DFT results

## Pd5Cu4Ga (P4/mmm)
DFT (r2SCAN) results
perceptual lightness L*: 82
CIELAB a*: 1
CIELAB b*: 6
CIE 1976 a,b chroma: 6

## Y3Mg3Rh2Ag (P-62m)
DFT (r2SCAN) results
hyperbolic window width: 0.00 eV
average imaginary part of the interband relative permittivity (800–2500 nm): 44